Calculated properties

According to optPBE-vdW, Ru substituting for Fe in MnFeSi2 (space group P4/mmm) (1 in 8) has a DOS within ~0.4 eV of EF of 0.717 states/eV per atom.
At the PBEsol level, the (001) surface of Ti5MnPt6 (space group Immm) (11.8 Å film) shows a surface energy γ of 2.45 J/m2.
According to r2SCAN, Hg at the In position in tetragonal Ca2 In1 Pd1 (space group P4/mmm) (site fraction 1/8) (remark: doubtful: the k-mesh, or the interpolation on it, may be too coarse) has a unit cell dimension a of 3.575 Å, a c of 7.732 Å and a mean distance between the dopant and its 14 nearest neighbours of 3.463 Å.
At the r2SCAN level, orthorhombic Co2 Ni1 Pd3 Ti6 (space group Cmmm) shows a compression modulus of 175 GPa.
According to N12, the (001) surface of CdSe (space group P42/mnm) (4.3 Å film) (remark: doubtful: it includes the strain energy of another functional's geometry) has a surface energy γ of 0.21 J/m2.
At the r2SCAN level, In at the Cd position (site 1 of 3) in orthorhombic Cd3 Se2 Te2 Zn1 (space group Pmm2) (site fraction 1/12) shows a unit cell dimension a of 4.413 Å, a unit-cell edge length b of 4.414 Å, a c of 12.56 Å, a mean distance between the dopant and its 4 nearest neighbours of 2.816 Å and an atomic volume change ΔΩ/Ω0 of 1.095 %.
At the SOGGA level, the (11-20) surface of AuAgCuIn (space group P3m1) (6.0 Å film) (remark: doubtful) shows a DOS within ~0.2 eV of EF of 0.358 states/eV per atom.
According to r²SCAN+D3(BJ)+SOC, Sn at the As position (site 3 of 4) in triclinic Al3 As4 Ga4 Sb3 (space group P1) (site fraction 1/8) (remark: doubtful: it includes the strain energy of another functional's geometry) has a ΔE_sub of 1.62 eV.
According to r2SCAN, a (001) thin film of Au5 Cu4 (approx. thickness 7 Å, Li instead of the outermost Au) (remark: doubtful) has an E_vac − EF of 3.29 eV.
At the r2SCAN level, Ga at the Sn position (site 1 of 5) in triclinic Ge2 Si5 Sn5 (space group P1) (site fraction 1/10) shows a unit cell dimension a of 4.123 Å, a unit-cell edge length b of 7.261 Å, a c of 11.10 Å, a mean distance between the dopant and its 4 nearest neighbours of 2.498 Å and an atomic volume change ΔΩ/Ω0 of -2.479 %.
According to HSE06, Ca2Ti2SO5 (space group Fmm2) (remark: doubtful: the cell and its end members may not have kept one structure) has an alloy formation enthalpy from the I4/mcm parent compounds CaTiO3 and CaTiS3 of -6.180 meV atom⁻¹.
According to rVV10, hexagonal Se2 V1 (space group P63/mmc) has an average volume per atom of 20.9 Å^3/atom.